{"compound": "YNiAl3", "space_group": "Pnma, No. 62", "system": "(001) slab, slab thickness = 15.8 Å", "method": "HSE06", "remark": "doubtful: it includes the strain energy of another functional's geometry", "surface energy per unit area [J m-2]": 1.77}
{"compound": "Cr12GaSn2", "space_group": "I4/m", "method": "PBEsol", "ΔHf [eV per atom]": 0.11}
{"compound": "TiRuPtAl", "space_group": "P4mm, No. 99", "system": "(110) slab, slab thickness = 4.4 Å", "method": "r²SCAN+D3(BJ)", "surface energy per unit area [J m-2]": 2.22}
{"compound": "Ag6Zn6Sn", "space_group": "C2/m, No. 12", "system": "Vac(Ag)^× (site 1 of 3), 26 atoms per supercell, pure elements as reference", "method": "optB88-vdW", "remark": "doubtful: it includes the strain energy of another functional's geometry", "E_form [eV]": 0.29}
{"compound": "RhPd3", "space_group": "I4/mmm", "system": "(100) surface, 3.9 Å film", "method": "PBEsol+DMFT", "largest persistent d-electron local moment in the paramagnet [μB]": 0.606, "maximum short-time (τ = 0) d-shell moment [μB]": 1.361, "quasiparticle mass renormalization": 1.487}
{"compound": "Ga2SSeTe", "space_group": "Cm, No. 8", "system": "(010) slab, slab thickness = 5.8 Å", "method": "PBEsol", "calculated energy gap [eV]": 1.48}
{"compound": "V2TiMoO8", "space_group": "Immm, No. 71", "system": "P(O) (next to 1 Mo, 1 Ti and 1 V), 1 of 24 replaced", "method": "r²SCAN+D3(BJ)-ATM", "remark": "doubtful: it includes the strain energy of another functional's geometry", "substitution energy E_sub [eV]": 6.41}
{"compound": "Mg3Cd3Zn2S8", "space_group": "P-4, No. 81", "system": "Li(Mg) (site 1 of 2), 1 of 6 replaced", "method": "SevenNet-l3i5 (machine-learned potential)", "substitution energy E_sub [eV]": 1.06}
{"compound": "Ca3YPt4", "space_group": "I4/mmm", "system": "neutral Ca-on-Y antisite, 32-atom cell, from the pure elements", "method": "PBEsol", "remark": "doubtful", "E_form [eV]": 0.95}
{"compound": "Cd3Hg2S4Te", "space_group": "Imm2", "system": "(010) surface, 8.5 Å film", "method": "HSE06", "mean distance to the closest neighbouring atom [Å]": 2.523, "vertical distance between the film's topmost and bottommost nuclei [Å]": 7.537, "minimum atomic pair distance r_min [Å]": 2.471}
{"compound": "La2InGa", "space_group": "Fm-3m, No. 225", "method": "HSE12", "density of electronic states g(E) within roughly 0.2 eV on either side of the Fermi level [states/eV per atom]": 0.306, "average vF [10⁵ m/s]": 5.877}
{"compound": "In5Ga2AsSb6", "space_group": "P1, No. 1", "system": "As(Ga)^× (next to 4 Sb), periodic cell with 28 atoms", "method": "PBEsol", "calculated energy gap between occupied and unoccupied states [eV]": 0.000}
{"compound": "TiW2Mn", "space_group": "F-43m", "system": "Mo substituting for Mn, 1 in 8", "method": "r2SCAN", "substitution energy E_sub [eV]": -0.29}
{"compound": "Sr2IrPt3Ga4", "space_group": "P-4m2, No. 115", "system": "Ga(Pt)^× (4-fold site), 30 atoms per supercell, pure elements as reference", "method": "r2SCAN", "E_form [eV]": 1.66}
{"compound": "AgC4NH3I", "space_group": "P-1, No. 2", "system": "Ga(C) (site 3 of 4), 1 of 16 replaced", "method": "SCAN+rVV10", "net μ_spin per cell [μB]": 1, "maximum local spin moment [μB]": 0.324}
{"compound": "CdZn3S2Se2", "space_group": "P-4m2", "system": "neutral Zn vacancy (next to 4 Se), 32-atom cell, from the pure elements", "method": "PET-OMAD-S+D3(BJ) (machine-learned potential)", "E_form [eV]": 3.23}
{"compound": "PdCu2Sn2", "space_group": "P-6m2, No. 187", "system": "Li(Pd), 1 of 6 replaced", "method": "PBEsol", "substitution energy E_sub [eV]": 0.45}
{"compound": "Cs2GeI4", "space_group": "I4/mmm, No. 139", "system": "(100) slab, slab thickness = 11.6 Å", "method": "HSEsol", "remark": "doubtful: it includes the strain energy of another functional's geometry", "surface energy per unit area [J m-2]": 0.11}
{"compound": "Y2AgGa9", "space_group": "P4/mmm, No. 123", "system": "Vac(Ga)^× (site 2 of 4), periodic cell with 24 atoms", "method": "PBEsol", "density of electronic states g(E) within roughly 0.4 eV on either side of the Fermi level [states/eV per atom]": 0.372}
{"compound": "NaAcTe2", "space_group": "R-3m, No. 166", "method": "HSE06", "calculated largest Eg near the Fermi energy [eV]": 2.417, "calculated energy gap between occupied and unoccupied states [eV]": 2.417}
{"compound": "Y2Pt6Al", "space_group": "C2/m, No. 12", "system": "(001) slab, slab thickness = 6.0 Å", "method": "PET-MAD-S 1.6 (machine-learned potential)", "surface energy per unit area [J m-2]": 0.97}
{"compound": "lithium hexachloroiridate(IV)", "space_group": "R-3, No. 148", "system": "two-dimensional crystal, 2-layer-thick film", "method": "optB86b-vdW", "density of electronic states g(E) within roughly 0.2 eV on either side of the Fermi level [states/eV per atom]": 0.727, "DOS spin polarization near EF [%]": -62.42}
{"compound": "Ba2AuSi", "space_group": "R3m", "system": "(11-20) surface, 6.7 Å film", "method": "HSE06", "electron work function [eV]": 2.43}
{"compound": "Hg2Zn3SeTe4", "space_group": "R3m, No. 160", "system": "(11-20) slab, slab thickness = 4.4 Å", "method": "HISS", "conduction band minimum below the vacuum level [eV]": 3.25}
{"compound": "Ca5Au2", "space_group": "P-1, No. 2", "system": "Hf(Ca) (3-fold site), 1 of 20 replaced", "method": "r²SCAN+SOC", "density of electronic states g(E) within roughly 0.4 eV on either side of the Fermi level [states/eV per atom]": 0.800}
{"compound": "LuCuO2", "space_group": "R-3m, No. 166", "method": "MACE-MPA-0 (machine-learned potential)", "frequency of the lowest Γ-point optical mode (negative values denote imaginary frequencies) [cm^-1]": 105.2}
{"compound": "TiNbCSn", "space_group": "P-6m2, No. 187", "system": "Vac(Sn)^× (next to 6 Sn and 6 Ti), periodic cell with 32 atoms", "method": "MVS", "density of electronic states g(E) within roughly 0.4 eV on either side of the Fermi level [states/eV per atom]": 0.563}
{"compound": "RaZnPF", "space_group": "P4/nmm", "method": "HSEsol+SOC", "calculated energy gap [eV]": 0.96}
{"compound": "Ta2NbWC3", "space_group": "R3m", "method": "r²SCAN+SOC", "density of electronic states g(E) within roughly 0.4 eV on either side of the Fermi level [states/eV per atom]": 0.349}
{"compound": "Ag3AsS4", "space_group": "I-42m", "system": "Bi substituting for S, 1 in 32", "method": "PBEsol", "remark": "doubtful: the moment doesn't fit the electron count, so bands are partly filled on this k-mesh", "calculated energy gap between occupied and unoccupied states [eV]": 0.000}
{"compound": "HgZn2Te3", "space_group": "Imm2, No. 44", "system": "(010) slab, slab thickness = 13.2 Å", "method": "HSE06", "mean distance to the closest neighbouring atom [Å]": 2.653, "vertical distance between the film's topmost and bottommost nuclei [Å]": 11.69, "minimum atomic pair distance r_min [Å]": 2.599}
{"compound": "Ba2AuSb", "system": "(110) film, about 12 Å thick (on the ordered crystal's own axes)", "method": "MS0", "conduction band minimum below the vacuum level [eV]": 2.39}